First-principles data

Compound & Space group & System & Functional & Remark & Isotropic hyperfine coupling constant of ¹⁷⁷Hf [MHz] & Dipolar ¹⁷⁷Hf hyperfine coupling constant T (A∥ = a_iso + 2T) [MHz] \\
\hline
monoclinic hafnium oxide & P21/c & substitutional La on the Hf site, charge +2, spin 3/2, about C1 symmetry, nucleus: Hf with 7 O at 2.05 to 2.18 Å, 7.05 Å from the atom with the most spin & DD-PBE0 on HSE06 geometries & a lower, rearranged state exists; the isotropic part lacks core polarization & -8.27 & 0.24 \\